Q: What does DD-PBE0 + transition-state theory with r²SCAN prefactors give for interstitial H in amorphous In-Al-Zn-O with an In:Al:Zn atomic ratio of 3:1:2 (number of atoms: 154, sample index: 2) (remark: a learned potential made the glass; the activation energy is too high, to judge by measurements on In-Ga-Zn oxides)?
A: The Arrhenius activation energy of the defect diffusivity (q = +1, 100–400 °C) is 1.34 eV and the log10 of the pre-exponential factor of the diffusion coefficient in cm²/s, q = +1, from 100 to 400 °C is -1.0.

Q: What does HISS + transition-state theory with r²SCAN prefactors give for missing oxygen atom in amorphous In-Ga-Zn oxide with In, Ga and Zn in the atomic ratio 1:1:2 (number of atoms: 162, sample index: 4) (remark: a learned potential made the glass; not checked against measurements; corrected for the glass's own relaxation)?
A: The Arrhenius activation energy of the defect diffusivity (q = +2, 100–400 °C) is 1.17 eV and the log10 of the pre-exponential factor of the diffusion coefficient in cm²/s, q = +2, from 100 to 400 °C is -2.2.

Task: estimate the HSE06 + transition-state theory with r²SCAN prefactors result for interstitial H in a-InGaZnO4 cooled at a rate of 3 K ps⁻¹ (number of atoms: 168, sample index: 6) (remark: a learned potential made the glass; the activation energy is too high, to judge by measurements).
Answer: Arrhenius activation energy of the defect diffusivity (q = +1, 100–400 °C) 1.30 eV and log10 of the pre-exponential factor of the diffusion coefficient in cm²/s, q = +1, from 100 to 400 °C -1.6

Q: What does r²SCAN + transition-state theory give for interstitial H in amorphous In-Ga-Zn-O with an In:Ga:Zn atomic ratio of 1:4:1 (number of atoms: 174, sample index: 6) (remark: a learned potential made the glass; the activation energy is too high, to judge by measurements)?
A: The Arrhenius activation energy of the defect diffusivity (q = +1, 100–400 °C) is 1.32 eV and the log10 of the pre-exponential factor of the diffusion coefficient in cm²/s, q = +1, from 100 to 400 °C is -1.1.

Q: What does HISS + transition-state theory with r²SCAN prefactors give for interstitial H in amorphous In-Si-Zn-O with an In:Si:Zn atomic ratio of 3:1:2 (number of atoms: 145, sample index: 2) (remark: a learned potential made the glass; the activation energy is too high, to judge by measurements on In-Ga-Zn oxides)?
A: The Arrhenius activation energy of the defect diffusivity (q = +1, 100–400 °C) is 1.50 eV and the log10 of the pre-exponential factor of the diffusion coefficient in cm²/s, q = +1, from 100 to 400 °C is -0.9.

Task: estimate the HISS + transition-state theory with r²SCAN prefactors result for hydrogen interstitial defect in a-In-W-O, In/W = 14/1 (number of atoms: 156, sample index: 5) (remark: a learned potential made the glass; the activation energy is too high, to judge by measurements on In-Ga-Zn oxides).
Answer: Arrhenius activation energy of the defect diffusivity (q = +1, 100–400 °C) 1.46 eV and log10 of the pre-exponential factor of the diffusion coefficient in cm²/s, q = +1, from 100 to 400 °C -0.8

Q: What does r²SCAN + transition-state theory give for hydrogen interstitial defect in a-In-Si-O, In/Si = 5/1 (number of atoms: 155, sample index: 3) (remark: a learned potential made the glass; the activation energy is too high, to judge by measurements on In-Ga-Zn oxides)?
A: The Arrhenius activation energy of the defect diffusivity (q = +1, 100–400 °C) is 1.43 eV and the log10 of the pre-exponential factor of the diffusion coefficient in cm²/s, q = +1, from 100 to 400 °C is -1.1.